{"formula": "SrCu₃InTe₄", "sg": "Ama2, no. 40", "xc": "DFT-r2SCAN", "formation energy from the elements [eV/atom]": -0.58}
{"formula": "LiMnAu₄Zn₂", "sg": "P4/mmm, no. 123", "xc": "DFT-PBEsol", "remark": "not the ground state", "formation energy from the elements [eV/atom]": -0.27}
{"formula": "Ta₃Nb", "sg": "Cmcm, no. 63", "xc": "DFT-HSE06", "remark": "doubtful: it includes the strain energy of another functional's geometry", "formation energy from the elements [eV/atom]": -0.01}
{"formula": "SnSTe", "sg": "P2/m, no. 10", "xc": "DFT-HSE06", "remark": "doubtful: it includes the strain energy of another functional's geometry", "formation energy from the elements [eV/atom]": -0.22}
{"formula": "VMoNi₁₄", "sg": "Imm2, no. 44", "xc": "DFT-HSE06", "remark": "doubtful: it includes the strain energy of another functional's geometry", "formation energy from the elements [eV/atom]": 0.17}
{"formula": "MgZnSeTe", "sg": "Pmm2, no. 25", "xc": "PET-MAD-S 1.6 (machine-learned potential)", "formation energy from the elements [eV/atom]": -0.97}
{"formula": "Bi₂CN₂O₂", "sg": "P3̄m1, no. 164", "xc": "WC", "formation energy from the elements [eV/atom]": -0.50}
{"formula": "HfZrN2", "sg": "P-6m2", "xc": "r2SCAN+SOC", "remark": "doubtful: it includes the strain energy of another functional's geometry", "formation energy from the elements [eV/atom]": -1.88}